Calculated properties

crystal  theory  remark  result
In0.125Al0.8125Ga0.0625As0.875Sb0.125/AlAsSb (Sb fraction 0.8125) heterostructure, (001) orientation, at the in-plane lattice constant of InP  HSE06 with spin–orbit coupling  -  electron barrier from In0.125Al0.8125Ga0.0625As0.875Sb0.125 into AlAs0.1875Sb0.8125 0.078 eV; hole barrier from In0.125Al0.8125Ga0.0625As0.875Sb0.125 into AlAs0.1875Sb0.8125 -0.495 eV; calculated band gap of In0.125Al0.8125Ga0.0625As0.875Sb0.125 1.615 eV; calculated band gap of AlAs0.1875Sb0.8125 1.197 eV
hexagonal MoP(10-10)/tetragonal AgYTe2(001) interface  r²SCAN+rVV10 with HSE06 band edges  this method failed a lab check: a barrier's change between two metals on one substrate  Schottky barrier to the conduction band 0.89 eV; Schottky barrier to the valence band 0.55 eV
BaSO4(001) (baryte type) covered by Cu(001)  r²SCAN+rVV10  -  interface spacing 2.13 Å
cubic TaN(100) covered by orthorhombic YF3(010)  r²SCAN+rVV10  an idealized interface; this method failed its lab check  static (relaxed-ion) inverse interfacial capacitance -1.0 m²/F; EOT increase with ions allowed to relax -0.4 Å
BeMn/a-SiO2  DFT (r2SCAN)  a learned potential made the glass  effective gate work function φ_m,eff 3.980 eV; vacuum work function of the separated metal slab 4.230 eV
P213 CoSi(100) on P4/nmm TaMoN(001)  r²SCAN+rVV10  -  work of separation per unit area 2.61 J/m²; minimum atom–atom distance between film and substrate 1.96 Å; work function of CoSi minus that of TaMoN 1.87 eV
interface between a-GaYO3 and 3C-SiC  r²SCAN with hybrid band edges  a learned potential made the glass; this method failed its lab check  electron barrier from 3C-SiC into GaYO3 1.646 eV; hole barrier from 3C-SiC into GaYO3 1.557 eV
BiScO3/BiAl0.5Lu0.5O3 heterostructure, (001) orientation, at the in-plane lattice constant of BiAl0.5Lu0.5O3  a dielectric-dependent hybrid with spin–orbit coupling  this method failed a lab check: barrier for electrons  electron barrier from BiScO3 into BiAl0.5Lu0.5O3 -0.262 eV
Rh2P/AlAs(001) stack  DFT (r2SCAN)  -  interface energy per unit area 0.97 J/m²
interface between a-Si0.6Sc0.4O1.8 and GaN  dielectric-dependent PBE0  a learned potential made the glass  calculated band gap of the dielectric 7.853 eV
NaTaO3(120) (orthorhombic perovskite type) covered by Au(111)  r²SCAN+rVV10  -  interface spacing 2.24 Å
Pd-doped Mo at 900 K  DFT (r2SCAN)  -  ΔG_seg at grain boundaries -1.103 eV; strongest segregation energy -1.634 eV; volume change per dissolved impurity atom -0.626 Å³
crystalline Mo3TaN4/a-ZrO2, with 4.5 interfacial O atoms per nm²  DFT (r2SCAN)  a learned potential made the glass  vacuum work function of the separated metal slab 5.947 eV
AgTa0.5Nb0.5O3/PbGeO3 on PbGeO3(001)  a dielectric-dependent hybrid with spin–orbit coupling  -  hole barrier from AgTa0.5Nb0.5O3 into PbGeO3 0.084 eV; calculated band gap of AgTa0.5Nb0.5O3 2.432 eV; calculated band gap of PbGeO3 0.824 eV
skutterudite IrSb3(110) covered by cubic Pd13Te3(110)  r²SCAN+rVV10  -  minimum atom–atom distance between film and substrate 2.56 Å
PdTe on α-Ga2O3(0001)  DFT (r2SCAN)  -  interface energy per unit area 1.41 J/m²
interface between a-Tb0.7La0.3O1.5 and GaN  dielectric-dependent PBE0  a learned potential made the glass; 4f levels left out  calculated band gap of the dielectric 5.349 eV
tetragonal AlGaAs2(100) [zincblende (110)]/tetragonal AlInP2(100) [zincblende (110)] interface  hybrid DFT (HSE06)  not checked against measurements  hole barrier from AlGaAs2 into AlInP2 0.40 eV; electron barrier from AlInP2 into AlGaAs2 -0.02 eV
Zr2Si/c-BN(110) stack  DFT (r2SCAN)  -  interface energy per unit area 2.88 J/m²
ZnSTe (Te fraction 0.25)/MgS heterostructure, (001) orientation, at the in-plane lattice constant of GaAs  HSE06 with spin–orbit coupling  -  electron barrier from ZnS0.75Te0.25 into MgS 0.490 eV; hole barrier from ZnS0.75Te0.25 into MgS 1.832 eV; calculated band gap of ZnS0.75Te0.25 2.212 eV; calculated band gap of MgS 4.534 eV
VPd2/AlP(001) stack  DFT (r2SCAN)  -  interface energy per unit area 0.29 J/m²
VB2/InGaP2(001) stack  DFT (r2SCAN)  -  interface energy per unit area 1.64 J/m²
tetragonal CdSnP2(110)/cubic ZnSe(110) interface  hybrid DFT (HSE06)  not checked against measurements  hole barrier from CdSnP2 into ZnSe 0.61 eV; electron barrier from ZnSe into CdSnP2 -0.54 eV
TiGe2 on Si(111)  r²SCAN with HSE06 band edges  -  Schottky barrier to the conduction band 0.33 eV; Schottky barrier to the valence band 0.79 eV